With r2SCAN+rVV10, we obtain for monoclinic AuLaCaSe₃ (space group #11) a calculated band gap of 0.08 eV.
Calculations on orthorhombic Nd₃S₂Br₅ (space group #62) with HSE06 (remark: 4f levels left out) yield a calculated band gap of 3.90 eV.
With HSE06, we obtain for tetragonal SnTl₄Te₃ (space group #140) a calculated band gap of 0.22 eV.
Calculations on orthorhombic Al₆PtNi₅ (space group #65) with r2SCAN yield a calculated band gap of 0.00 eV.